Calculated properties

DFT-r2SCAN gives NbO2 in P-1 a real dielectric function ε_1(633 nm) of 4.4 and an imaginary dielectric function ε_2(633 nm) of 6.6.

DFT-r2SCAN predicts that Sc3Ir2Cu in Cmmm has a C11 of 240 GPa, a C12 of 90.0 GPa, a C13 of 103 GPa, a C22 of 243 GPa, a C23 of 103 GPa and a C33 of 241 GPa.

DFT-r2SCAN predicts that Ca2Rh2In3Sn in Cm has a L* value of 74, a redness (a*) of 3, a CIE 1976 b* coordinate of 1 and a chroma in the CIE L*a*b* colour space of 3.

r2SCAN+U+rVV10 predicts that MnSn3Br8 in R-3m has an effective mass of electrons of 0.57 m0.

DFT-r2SCAN gives Cu4AuGa in Pmmn a n(Ga 4p) per atom summed over filled states of 2.8 and a mean energy of the filled gallium 4p states measured from the Fermi level of -4.25 eV.

DFT-r2SCAN gives Sc2RhGa in Fm-3m a n(Ga 4p) per atom summed over filled states of 2.6 and a mean energy of the filled gallium 4p states measured from the Fermi level of -2.56 eV.

DFT-r2SCAN predicts that Au2ZnGa in C2/c has a n(Au 5d) per atom summed over filled states of 9.7, a mean energy of the filled gold 5d states measured from the Fermi level of -4.94 eV, a n(Zn 3d) per atom summed over filled states of 10, a mean energy of the filled zinc 3d states measured from the Fermi level of -7.63 eV, a n(Ga 4s) per atom summed over filled states of 1.5 and a mean energy of the filled gallium 4s states measured from the Fermi level of -6.28 eV.

DFT-r2SCAN predicts that LaGdHf2O7 in Imma has a minimum Hf–O interatomic distance of 2.08 Å, a minimum Gd–O interatomic distance of 2.26 Å and a minimum La–O interatomic distance of 2.36 Å.

r2SCAN+rVV10 predicts that Sr2La4Bi3O2 in I4/mmm has an absolute value of the nuclear quadrupole coupling constant of lanthanum of 61.8 MHz, a frequency of the uppermost La NQR line of 13.1 MHz, a principal component of the electric field gradient at the oxygen site of 0.48 ×10²¹ V/m², a quadrupole asymmetry parameter for oxygen of 0.00, an absolute value of the nuclear quadrupole coupling constant of oxygen of 0.296 MHz and a frequency of the uppermost O NQR line of 0.089 MHz.

DFT-r2SCAN gives CaMg2Pd3 in P4/mmm a mean atomic volume of 18 Å³/atom.

DFT-r2SCAN gives Ca2Cu3AlSi4 in P-4m2 an imaginary dielectric function ε_2 (interband only) at 0.5 eV of 22, an imaginary dielectric function ε_2 (interband only) at 0.75 eV of 23, an imaginary dielectric function ε_2 (interband only) at 1 eV of 15, an imaginary dielectric function ε_2 (interband only) at 1.25 eV of 9.7, an imaginary dielectric function ε_2 (interband only) at 1.5 eV of 11 and an imaginary dielectric function ε_2 (interband only) at 2 eV of 15.

DFT-r2SCAN gives SrPdAuGe2 in I-4m2 an absolute value of the nuclear quadrupole coupling constant of palladium of 35.1 MHz, a frequency of the uppermost Pd NQR line of 10.5 MHz, a principal component of the electric field gradient at the germanium site of 5.44 ×10²¹ V/m², a quadrupole asymmetry parameter for germanium of 0.51, an absolute value of the nuclear quadrupole coupling constant of germanium of 25.8 MHz and a frequency of the uppermost Ge NQR line of 4.20 MHz.

DFT-r2SCAN predicts that Ni9Zn2Sn in P4/mmm has a saturation magnetization of 0.28 T and a Fermi-level spin polarization of -63 %.

DFT-r2SCAN gives Sc6TeSe2S3 in C2/m an avg. Bader vol. (Sc) of 11.3 Å^3, an avg. Bader vol. (Te) of 34.2 Å^3, an avg. Bader vol. (Se) of 29.8 Å^3 and an avg. Bader vol. (S) of 25.3 Å^3.

DFT-r2SCAN predicts that FeIrSi in Pnma has a principal component of the electric field gradient at the iron site of -4.89 ×10²¹ V/m², a quadrupole asymmetry parameter for iron of 0.65, a principal component of the electric field gradient at the silicon site of 2.76 ×10²¹ V/m² and a quadrupole asymmetry parameter for silicon of 0.42.

r2SCAN+U predicts that RbCaTiF6 in Imma has a principal component of the electric field gradient at the rubidium site of -2.96 ×10²¹ V/m², a quadrupole asymmetry parameter for rubidium of 0.05, an absolute value of the nuclear quadrupole coupling constant of rubidium of 9.56 MHz, a frequency of the uppermost Rb NQR line of 4.78 MHz, a principal component of the electric field gradient at the calcium site of -4.86 ×10²¹ V/m² and a quadrupole asymmetry parameter for calcium of 0.75.

r2SCAN+U gives Co2V2O5(SeO3)2 in P21/m an electron effective mass along [010] of 1.1 m0 and a m_e* along a of 3.6 m0.

DFT-r2SCAN predicts that La2Co2Ge2N in C2/m has a mean atomic volume of 18 Å³/atom.

DFT-r2SCAN predicts that Sc4RuAg3 in P4/mmm has a minimum Sc–Ru interatomic distance of 2.78 Å and a minimum Sc–Ag interatomic distance of 2.94 Å.

DFT-r2SCAN predicts that YTiCo2 in P4/mmm has a mean Bader effective charge Q_B of Y of 1.38 e, a mean Bader effective charge Q_B of Ti of 1.28 e and a mean Bader effective charge Q_B of Co of -1.33 e.

DFT-r2SCAN predicts that MgZn3 in Pmmn has a Fermi-level density of states of 0.24 per eV per atom.

DFT-r2SCAN gives MnGa4 in Im-3m a real dielectric function ε_1(633 nm) of 19 and an imaginary dielectric function ε_2(633 nm) of 14.

r2SCAN+rVV10 predicts that Sr2AgP in R-3m has an electron DOS effective mass of 0.68 m0, an electron effective density of states (Nc) at 300 K of 1.4e+19 per cm³, an energy distance from the lowest conduction band to the next of 1.14 eV, an effective mass of holes of 5.2 m0, a DOS effective mass m*_DOS (holes) of 15 m0 and an effective valence band density of states (300 K) of 1.4e+21 per cm³.

r2SCAN+rVV10 gives C7H7NO4 in Pna2_1 a splitting of the top two valence bands of 0.00 eV.

DFT-r2SCAN predicts that Ac4RhIr2 in C2/m has an absorption cross section per particle volume (C_abs/V) for a small sphere immersed in water, 400 to 700 nm of 14 μm²/μm³ and an absorption cross section per particle volume (C_abs/V) for a small sphere immersed in water, 700 to 1350 nm of 6.2 μm²/μm³.

DFT-r2SCAN predicts that RaOsF6 in R-3m has a saturation magnetization of 0.19 T.

r2SCAN+rVV10 gives IrBi4 in R-3m an orbital-resolved DOS at E_F for Ir 5d (eV⁻¹ per Ir atom) of 0.20, an orbital-resolved DOS at E_F for Bi 6s (eV⁻¹ per Bi atom) of 0.014 and an orbital-resolved DOS at E_F for Bi 6p (eV⁻¹ per Bi atom) of 0.22.

r2SCAN+U gives CoCrF6 in P-1 a C44 of 70.1 GPa, a C55 of 66.6 GPa, a C66 of 48.7 GPa, a C14 of -28.9 GPa, a C15 of 1.1 GPa and a C16 of 2.4 GPa.

DFT-HSE06 gives Sr2GeN2 in Cmce a calculated energy band gap of 0.0 eV.

r2SCAN+rVV10 gives B6H10 in Cmc2_1 a Pugh's ratio B/G of 1.99, a longitudinal wave velocity of 3.89 km/s, a shear sound velocity of 2.14 km/s, an average elastic wave velocity v_m of 2.38 km/s, a Debye temperature of 344 K and an amorphous limit of the lattice thermal conductivity of 1.1 W/(m K).

DFT-r2SCAN predicts that Fe2PdPt6 in C2/m has a principal component of the electric field gradient at the iron site of -1.43 ×10²¹ V/m², a quadrupole asymmetry parameter for iron of 0.24, a principal component of the electric field gradient at the palladium site of -4.25 ×10²¹ V/m², a quadrupole asymmetry parameter for palladium of 0.50, an absolute value of the nuclear quadrupole coupling constant of palladium of 67.8 MHz and a frequency of the uppermost Pd NQR line of 19.5 MHz.

DFT-r2SCAN gives ZrPdPt4 in Cmcm a density of states at the Fermi energy including spin-orbit interaction of 0.58 per eV per atom.